Computed values

formula	space group	system	theory	result
Pd	Fm-3m	(110) surface, 9.6 Å film	DFT (PBEsol)	average nearest-neighbor distance 2.681 Å; slab thickness d between the centres of the outermost atoms 8.056 Å; minimum distance between any two atoms 2.667 Å
InN	-	(11-20)-oriented surface, t_film = 8.8 Å	DFT (PBEsol)	average nearest-neighbor distance 2.110 Å; slab thickness d between the centres of the outermost atoms 7.152 Å; minimum distance between any two atoms 2.056 Å
TaNbC2	R-3m	(11-20)-oriented surface, t_film = 7.9 Å	DFT (r2SCAN)	average nearest-neighbor distance 2.142 Å; slab thickness d between the centres of the outermost atoms 6.305 Å; minimum distance between any two atoms 2.073 Å
ZrNbCN	P4/mmm	(110)-oriented surface, t_film = 9.1 Å	DFT (PBE)	average nearest-neighbor distance 2.188 Å; slab thickness d between the centres of the outermost atoms 7.025 Å; minimum distance between any two atoms 2.076 Å
CoMn	Pm-3m	(110) surface, 4.0 Å film	DFT (PBEsol)	average nearest-neighbor distance 2.343 Å; slab thickness d between the centres of the outermost atoms 2.083 Å; minimum distance between any two atoms 2.343 Å
CuAu-type NaBi	-	(110)-oriented surface, t_film = 9.6 Å	DFT (PBEsol)	average nearest-neighbor distance 3.249 Å; slab thickness d between the centres of the outermost atoms 7.600 Å; minimum distance between any two atoms 3.144 Å
Fe2O3	R-3c	(10-11)-oriented surface, t_film = 5.8 Å	DFT (PBEsol)	average nearest-neighbor distance 1.811 Å; slab thickness d between the centres of the outermost atoms 5.407 Å; minimum distance between any two atoms 1.764 Å
In2AlAs2Sb	Imm2	(010)-oriented surface, t_film = 6.4 Å	DFT (r2SCAN)	average nearest-neighbor distance 2.611 Å; slab thickness d between the centres of the outermost atoms 4.946 Å; minimum distance between any two atoms 2.502 Å
LiI	-	thin (001)-oriented layer, around 15 angstroms thick, outermost lithium swapped out for sodium	DFT (PBEsol)	average nearest-neighbor distance 2.947 Å; separation of the outermost nuclei along the surface normal 12.31 Å; shortest interatomic distance between a substituted site and the remainder of the film 2.961 Å
4H-SnSe2	P63mc	2D sheet, 3L	PBE+D3(BJ)	average nearest-neighbor distance 2.726 Å; separation of the outermost nuclei along the surface normal 15.27 Å; average layer-to-layer distance 6.037 Å
Co2NiSi6	Immm	(100)-oriented surface, t_film = 7.6 Å	DFT (PBE)	average nearest-neighbor distance 2.320 Å; slab thickness d between the centres of the outermost atoms 5.859 Å; minimum distance between any two atoms 2.289 Å
TaNbSe8	P422	(100)-oriented surface, t_film = 11.8 Å	DFT (PBEsol)	average nearest-neighbor distance 2.580 Å; slab thickness d between the centres of the outermost atoms 9.677 Å; minimum distance between any two atoms 2.476 Å
GaAlN2	Pmn21	(100)-oriented surface, t_film = 6.3 Å	DFT (PBE)	average nearest-neighbor distance 1.850 Å; slab thickness d between the centres of the outermost atoms 4.849 Å; minimum distance between any two atoms 1.796 Å
Mg3Sn	P63/mmc	(0001) surface, 5.1 Å film	DFT (LDA)	average nearest-neighbor distance 3.082 Å; slab thickness d between the centres of the outermost atoms 2.645 Å; minimum distance between any two atoms 3.076 Å
Mg2Zn3S5	R3m	(11-20)-oriented surface, t_film = 7.7 Å	DFT (PBEsol)	average nearest-neighbor distance 2.304 Å; slab thickness d between the centres of the outermost atoms 6.365 Å; minimum distance between any two atoms 2.241 Å
Sb2SeTe2	Pm	2D sheet, 1L nanosheet	PBE+D3(BJ)	average nearest-neighbor distance 2.930 Å; separation of the outermost nuclei along the surface normal 7.340 Å; a 4.161 Å; b-axis lattice constant 7.202 Å
rhombohedral Bi	-	(11-20)-oriented surface, t_film = 11.5 Å	DFT (PBE)	average nearest-neighbor distance 3.003 Å; slab thickness d between the centres of the outermost atoms 8.807 Å; minimum distance between any two atoms 2.912 Å
GaAlSb2	R3m	(11-20)-oriented surface, t_film = 6.5 Å	DFT (PBEsol)	average nearest-neighbor distance 2.651 Å; slab thickness d between the centres of the outermost atoms 4.890 Å; minimum distance between any two atoms 2.637 Å
PtNiGeSi	Pmc21	(010)-oriented surface, t_film = 5.9 Å	DFT (PBEsol)	average nearest-neighbor distance 2.324 Å; slab thickness d between the centres of the outermost atoms 4.364 Å; minimum distance between any two atoms 2.286 Å
AlVSe4	P2/m	2D sheet, 1L nanosheet	PBE+D3(BJ)	average nearest-neighbor distance 2.492 Å; separation of the outermost nuclei along the surface normal 3.085 Å; a 3.351 Å; b-axis lattice constant 6.120 Å
ScNbCo2Sb2	R3m	(11-20)-oriented surface, t_film = 6.3 Å	DFT (LDA)	average nearest-neighbor distance 2.454 Å; slab thickness d between the centres of the outermost atoms 4.519 Å; minimum distance between any two atoms 2.332 Å
Ga3Al2Sb5	Imm2	(100)-oriented surface, t_film = 6.5 Å	DFT (r2SCAN)	average nearest-neighbor distance 2.656 Å; slab thickness d between the centres of the outermost atoms 4.871 Å; minimum distance between any two atoms 2.640 Å
Mn3S2Se	Immm	(010)-oriented surface, t_film = 4.9 Å	DFT (LDA)	average nearest-neighbor distance 2.381 Å; slab thickness d between the centres of the outermost atoms 3.008 Å; minimum distance between any two atoms 2.339 Å
GaAl2As3	Imm2	(010)-oriented surface, t_film = 6.1 Å	DFT (r2SCAN)	average nearest-neighbor distance 2.440 Å; slab thickness d between the centres of the outermost atoms 4.470 Å; minimum distance between any two atoms 2.422 Å